DFT results

Formula; Symmetry; System; Theory; Remark; Result
SnPb5O8; P-1; -; M06-HF; -; theoretical band gap 9.8 eV
zinc titanium nitride; I-42d, no. 122; -; DD-RSH-CAM; -; "theoretical widest gap near the Fermi level 3.167 eV; theoretical gap between filled and empty levels 3.167 eV"
silver aluminium selenide(11-20); P3m1, no. 156; film 5.6 angstroms in thickness; optB88-vdW; -; ionization energy 5.8 eV
In4AlN5; I-4m2; O substituting for N (site 3 of 3), 1 in 25; LDA; doubtful: it includes the strain energy of another functional's geometry; substitution energy -2.0 eV
La2PtAl6Si4; R-3m; (10-11) surface, 10.8 Å film; r²SCAN+SOC; -; density of states within about 0.2 eV of the Fermi level 0.270 states/eV per atom
Sc-Rh-Ga compound Sc2RhGa3; P6_3/mmc, no. 194; Zn replacing Ga (Zn(Ga)), 1 in every 18 substituted; vdW-DF2; doubtful: the average over energy may be far from the value at the Fermi level itself, and can even change the other way; density of states within about 0.4 eV of the Fermi level 0.663 states/eV per atom
barium iridate; C2/c, no. 15; Gd replacing Ba (Gd(Ba)) (10-fold site), 1 in every 6 substituted; SevenNet-l3i5 (machine-learned potential); -; substitution energy -1.3 eV
FrTl2In; P21/m; neutral Tl interstitial, 32-atom cell; SG4; -; density of states within about 0.4 eV of the Fermi level 0.478 states/eV per atom
Al2BAs3(010); Imm2, no. 44; film 11.4 angstroms in thickness; WC; -; ionization energy 4.6 eV
Ag2TeI6; P-31m, no. 162; -; HSE06+D3; -; theoretical band gap 2.1 eV
Ca2Mg5As3N2; I4/mmm, no. 139; Si replacing As (Si(As)) (12-fold site), 1 in every 12 substituted; r2SCAN; -; substitution energy 2.3 eV
A15 V3Au; Pm-3n; Mg substituting for Au, 1 in 8; r2SCAN; -; substitution energy 1.5 eV
B1 titanium monoxide; -; -; GW (G0W0 from PBEsol); -; density of states within about 0.4 eV of the Fermi level 0.732 states/eV per atom
ScAu; Pm-3m; (110) surface, 14.2 Å film; HSE06; -; work function 3.7 eV
La-Y-In compound LaY2In; I-4m2, no. 119; (100) slab, film 9.5 angstroms in thickness; r²SCAN+SOC; doubtful: it includes the strain energy of another functional's geometry; surface energy 0.9 J/m2
Ta-Nb-Mo compound TaNb2Mo5; Fmmm, no. 69; -; MS0; -; density of states within about 0.4 eV of the Fermi level 0.573 states/eV per atom
hafnium platinum selenide (Hf6PtSe2); P-62m, no. 189; (10-10) slab, film 6.4 angstroms in thickness; HISS; -; theoretical band gap 0.0 eV
Ta-Ga-Al compound TaGa2Al; I4/mmm, no. 139; (100) slab, film 15.2 angstroms in thickness; LDA; -; work function 4.5 eV
lanthanum nickel silicide (LaNi2Si2); P4/nmm, no. 129; neutral La vacancy defect (Vac(La)), vs. pure elements, 30 atoms/cell; PBEsol; -; formation energy 4.7 eV
Nb-Mo-Ga compound Nb2MoGa2; P4/mbm, no. 127; neutral O in an interstitial position (O(i)), cell size N_atoms = 30; r2SCAN; -; density of states within about 0.4 eV of the Fermi level 0.416 states/eV per atom
Al3Ga3S6TeSe2; Cm, no. 8; -; HSE06; -; "density 3.571 g/cm³; mean distance to the nearest neighbour 2.321 Å; lattice constant a 12.93 Å; lattice constant b 11.15 Å; lattice constant c 5.460 Å; β of the conventional cell 114.8 °"
ordered Mg0.5Cd0.5S0.5Se0.5(100); Pmn2_1, no. 31; film 4.2 angstroms in thickness; PBEsol; -; ionization energy 6.3 eV
Sc-Ru-Pt-Sn compound ScRuPtSn; I-4m2, no. 119; -; PBEsol; -; bulk modulus 181 GPa
Ta-Ru-Al compound Ta2Ru5Al3; P-1, no. 2; Hg replacing Al (Hg(Al)) (site 1 of 2), 1 in every 9 substituted; PBEsol; -; density of states within about 0.4 eV of the Fermi level 0.427 states/eV per atom